r²SCAN+U predicts that rhombohedral Cu2 K2 O6 Os1 [No. 166] has a formation energy per atom of -1.26 eV/atom.
r²SCAN gives orthorhombic Ba3 Ga2 Sn2 [No. 71] a formation energy per atom of -0.74 eV/atom.
r²SCAN gives MgPt5Si [P4/mmm] a formation energy per atom of -0.69 eV/atom.
r²SCAN+rVV10 gives rhombohedral Na3 Sc3 Se8 Sn1 [No. 166] a formation energy per atom of -1.55 eV/atom.
r²SCAN+rVV10 gives orthorhombic K1 Nb2 P1 S10 [No. 29] a formation energy per atom of -0.86 eV/atom.
r²SCAN predicts that rhombohedral Ru3 Ta1 [No. 166] has a formation energy per atom of -0.20 eV/atom.
r²SCAN predicts that hexagonal Au1 Mg1 Sr1 [No. 189] has a formation energy per atom of -0.61 eV/atom.
r²SCAN gives tetragonal Al3 Fe1 Pt12 [No. 123] a formation energy per atom of -0.61 eV/atom.
r²SCAN gives orthorhombic Au1 Pd1 Sc1 Zr1 [No. 25] a formation energy per atom of -0.72 eV/atom.
r²SCAN+rVV10 predicts that monoclinic Cu1 I6 Tc1 [No. 12] has a formation energy per atom of -0.15 eV/atom.
r²SCAN predicts that rhombohedral Cu15 Rh2 Sr2 [No. 166] has a formation energy per atom of -0.04 eV/atom.
r²SCAN+rVV10 gives SrYCuTe3 [Cmcm] a formation energy per atom of -1.42 eV/atom.
r²SCAN+rVV10 predicts that Ca4RhCuZn2 [P-6m2] has a formation energy per atom of -0.24 eV/atom.
r²SCAN predicts that CaRu2Si2 [Fddd] has a formation energy per atom of -0.75 eV/atom.
r²SCAN predicts that orthorhombic Ir1 Pt1 Zr2 [No. 26] has a formation energy per atom of -1.08 eV/atom.
r²SCAN gives triclinic Lu11 O24 Y5 [No. 1] a formation energy per atom of -3.86 eV/atom.
r²SCAN predicts that Sc3Zr [Imm2] has a formation energy per atom of 0.01 eV/atom.
r²SCAN+rVV10 predicts that Lu(ClO4)3·3H2O [P-1] has a formation energy per atom of -0.81 eV/atom.
r²SCAN predicts that orthorhombic Ag7 Al3 [No. 25] has a formation energy per atom of -0.01 eV/atom.
r²SCAN+rVV10 predicts that CeOBr2 [P21/m] has a formation energy per atom of -2.53 eV/atom.
r²SCAN+rVV10 gives Ra4CaSe5 [R-3m] a formation energy per atom of -2.23 eV/atom.
r²SCAN predicts that monoclinic Cu2 K2 S4 U1 [No. 12] has a formation energy per atom of -1.31 eV/atom.
r²SCAN gives Zr6AlN [R-3] a formation energy per atom of -0.59 eV/atom.
r²SCAN predicts that monoclinic Ga1 Sn2 Sr1 [No. 15] has a formation energy per atom of -0.41 eV/atom.
r²SCAN gives cubic Hf6 N1 Zr2 [No. 225] a formation energy per atom of -0.39 eV/atom.
r²SCAN predicts that Ca2Au2InGa3 [Cm] has a formation energy per atom of -0.62 eV/atom.
r²SCAN gives tetragonal Co4 Ga1 Ge3 Sc2 [No. 115] a formation energy per atom of -0.37 eV/atom.
r²SCAN gives tetragonal Ag1 Ca2 Pd4 Sn3 [No. 115] a formation energy per atom of -0.62 eV/atom.
r²SCAN+rVV10 predicts that orthorhombic Au1 Ga4 Se7 [No. 31] has a formation energy per atom of -0.47 eV/atom.
r²SCAN+rVV10 predicts that orthorhombic P1 Pb1 S4 Tl1 [No. 62] has a formation energy per atom of -0.55 eV/atom.
r²SCAN predicts that rhombohedral Ag6 Ba12 Pt1 [No. 148] has a formation energy per atom of -0.24 eV/atom.
r²SCAN gives tetragonal Ag1 Au1 La6 [No. 139] a formation energy per atom of -0.30 eV/atom.